Computed values

reconstructed F-terminated a-Al₂O₃ surface, one impact of a neutral 15 eV Ar atom, normal incidence at 0 K, aimed 0.1 Å off the highest Al, the path missing an F 1.3 Å above the top by 0.84 Å and a top-level Al by 0.10 Å by r2SCAN molecular dynamics (remark: one trajectory, not a mean; a learned potential made the glass) -> max. recoil energy (target F atoms) 7.91 eV